Simulation summary

r²SCAN+rVV10 predicts that a top Fe atom (originally bonded to 5 F) carrying 1 Cl (the surface has 1 F fewer) on FeF3(01-12) at its fivefold site (1.33 nm² cell) (remark: a state may be metastable) has a Bader charge of the Fe atom of 2.04 e, an outward displacement of the Fe atom of 0.13 Å, a length of the Fe atom's shortest bond to the surface of 1.90 Å and a number of the Fe atom's remaining bonds to the surface of 5.
r²SCAN+rVV10 gives a top Fe atom (originally bonded to 5 O) carrying 3 HCOO (the surface has 3 H on its O atoms) on adsorbate-free α-Fe2O3(01-12) (simulation cell with a 1.35 nm² cross-section parallel to the surface) (remark: a state may be metastable) a Bader charge of the Fe atom of 1.89 e, a total Bader charge of the ligands of -2.11 e, an outward displacement of the Fe atom of 1.20 Å, a length of the Fe atom's shortest bond to the surface of 1.94 Å and a number of the Fe atom's remaining bonds to the surface of 3.